With LDA, we obtain for Sc2In3AlN6 (Pm) (remark: doubtful: it includes the strain energy of another functional's geometry) a formation enthalpy of -0.93 eV/atom. Calculations on SrCd3Se4 (Pm-3m, no. 221) with PET-OMat-S (machine-learned potential) yield a formation enthalpy of -0.81 eV/atom.